Simulation summary

r2SCAN with semicore states gives a Zn atom (bonded to 4 O at 1.95 to 2.03 Å) in amorphous In-Zn oxide (In:Zn = 1:5) (defect-free, quenched sample 5) (remark: such values missed their lab check; a learned potential made the glass) a QCC C_Q for Zn-67 of 19.5 MHz. PBEsol on HSE06 geometries gives an O vacancy (charge 0; 2.7 Å into the amorphous SiO2 from the interface; nearest its centre are Si at 1.2 Å, Si at 1.5 Å and O at 2.1 Å) in a stack of SiO2/Si0.5Ge0.5(001) strained to Si (remark: atoms' shifts narrowly missed their lab check; one small model of the interface; the alloy is an ordered stand-in) a defect-induced O 1s core-level binding energy shift (initial-state approximation, single atom at 3.8 Å from the defect centre, lower-valued of 2 groups there) of -0.05 eV, an initial-state ΔBE(O 1s) due to the defect (single atom, higher ΔBE of 2 site types 3.8 Å from defect center) of 0.04 eV, an initial-state Si 2p binding energy shift due to the defect, for a single atom 3.8 Å from the defect centre of 0.03 eV and a defect-induced ΔE_B(Si 2p) (initial state, averaged over 2 atoms 3.9 Å from the defect center) of 0.01 eV. r2SCAN+rVV10 gives zinc blende GaN with Li on 4.17% of the cation sites and Ta on 4.17% of the cation sites (stress-free, one quasi-random Ga44Li2Ta2N48 cell) an effective CN of Ga of 3.9, a mean interatomic distance from Ga to its bonded neighbors of 1.944 Å, an effective CN of Ta of 4.0, a mean interatomic distance from Ta to its bonded neighbors of 1.941 Å, an effective CN of Li of 3.8 and a mean interatomic distance from Li to its bonded neighbors of 2.009 Å. HISS gives an O vacancy with added H near the interface of amorphous HfO2 on amorphous Al2O3 (5.5 Å into the amorphous HfO2 from interface 1) (remark: one site in one model; a lower structure may be missing; the passivant doesn't stay bonded at the defect; includes a wider rearrangement of the stack; an unsure charge correction; not checked against measurements) a passivation reaction energy referenced to H2 molecules, with the Fermi level at mid-gap of amorphous HfO2 (negative = exothermic) of -0.64 eV. harmonic transition-state theory on RPBE//rev-vdW-DF2 predicts that the reaction Rh(acac)(cod)* → Rh(cyclo[CCH2CH2CHCHCH2CH2CH])(acac)* + H* on Rh(211) precovered with 11.2 B per nm² (1.78 nm² cell, acac: acetylacetonate, cod: 1,5-cyclooctadiene) (remark: the surface itself rearranges; may be too fast, as any rise to the separated fragments isn't counted; the reactant is unbound in this method, so this means little) has a log10 k_f(200 °C) in s⁻¹ of 3.4, a log10 k_f(300 °C) in s⁻¹ of 5.1 and a log10 k_f(400 °C) in s⁻¹ of 6.3. r2SCAN+rVV10 + transition-state theory with a kT/h prefactor gives an unsaturated bond on Si coordinated by two Si atoms and one O atom close to where the HfO2/SiO2 film meets the Si(001) surface (model 2) (0.5 Å into the Si from interface 1, the upper (001) face of Si against SiO2, total charge 0, reaction: Si• + HF → Si-F + H) (remark: one path at one site in one model; the released atom ends up bonded, not free; the reactants have a lower arrangement; not checked against measurements) a log10(k_f/s⁻¹) with zero-point energy correction at 125 °C of 3.1 and a log10(k_f/s⁻¹) with zero-point energy correction at 400 °C of 7.4. dielectric-dependent r2SCAN hybrid on r2SCAN geometries gives Ge-site Ti impurity at the 90-degree Shockley partial dislocation in Ge in Fd-3m (Burgers vector 1/6⟨112⟩, line along ⟨110⟩, glide plane (111), core structure: glide set, with the double-period reconstruction, one defect per 16.1 Å of line) (remark: the same calculation in r2SCAN missed its lab check in Si; an electronic state is unsure) a binding energy to the dislocation in charge state -1 (positive = attractive) of 1.26 eV. r2SCAN meta-GGA predicts that interstitial Pd in ZrSi2 in Cmcm (remark: not checked against measurements) has a dissolution energy of Pd, referenced to bulk Pd of -0.23 eV.